DFT results

Q: What does r2SCAN-L give for ilmenite-type zinc metagermanate (No. 148)?
A: The enthalpy of formation is -1.7 eV atom⁻¹.

Q: What does DFT-LDA give for Rh3CuTi4 (P4/mmm)?
A: The theoretical E_g is 0.0 eV.

Q: What does DFT (r2SCAN) give for Al₃InP₂Sb₂ (No. 160) (biaxially strained by +0.5% in the (0001) plane)?
A: The energy relative to the unstrained structure is 0.566 meV/atom and the mean biaxial stress (tension positive) is 0.689 GPa.

Q: What does DFT (PBEsol) give for Mg₃CaC₈ (No. 71)?
A: The enthalpy of formation is 0.4 eV atom⁻¹.

Task: estimate the hybrid DFT (HSE06) result for BaO (P63mc).
Answer: theoretical E_g 3.6 eV
In experiments on BaO (rocksalt, Fm-3m), the band gap is 4.0 eV.

Q: What does WC give for Na4BaAs2 (R-3m)?
A: The volume per atom is 27 Å3/atom.

Task: estimate the DFT (r2SCAN) result for MoPt2-type Ni₂V.
Answer: density of states within about 0.2 eV of the Fermi energy 0.815 states/eV per atom and average Fermi velocity 3.646 10⁵ m/s

Q: What does vdW-DF-cx give for H₂AlCoO₄ (No. 8)?
A: The enthalpy of formation is -1.8 eV atom⁻¹.